Simulation summary

Task: estimate the PBEsol result for V2Nb2PbO11 in R-3m, no. 166.
Answer: energy of formation -2.44 eV/atom

Q: What does r2SCAN give for Ga3AlAg8 in Cm, no. 8?
A: The volume is 16.8 Å³/atom.

Task: estimate the r2SCAN result for the (001) surface plane of CrB-type MnB (17.6 Å thick).
Answer: net moment 1.09 μB/atom

Q: What does r2SCAN give for a Pb dopant on an Ag site (PbAg) in AgYbSe2 in P2_12_12_1, no. 19 (1 out of 8)?
A: The lattice constant a is 4.209 Å, the lattice constant b is 6.824 Å, the lattice constant c is 13.84 Å, the mean distance from the doped site to its 4 nearest neighbours is 2.914 Å and the change in volume per atom is 1.847 %.